Calculated properties

Calculations on CeAu4Cd2 (I4/mmm) with DFT (r2SCAN) yield an Au-site V_zz of 10.2 ×10²¹ V/m², an Au quadrupolar asymmetry parameter η_Q of 0.14, an Au NQCC (absolute value) of 135 MHz and a highest NQR transition frequency for Au of 68.0 MHz.